Calculated properties

DFT-r2SCAN predicts that silicon in Fd-3m (under [210] uniaxial tensile stress) has a separation of the neighboring silicon atoms pulled apart most under tensile loading to 12.5% strain of 2.473 Å, a separation of the neighboring silicon atoms pulled apart most under tensile loading to 15% strain of 2.499 Å, a separation of the neighboring silicon atoms pulled apart most under tensile loading to 17.5% strain of 2.525 Å, a separation of the neighboring silicon atoms pulled apart most under tensile loading to 20% strain of 2.552 Å, a separation of the neighboring silicon atoms pulled apart most under tensile loading to 22.5% strain of 2.572 Å and a separation of the neighboring silicon atoms pulled apart most under tensile loading to 25% strain of 2.593 Å.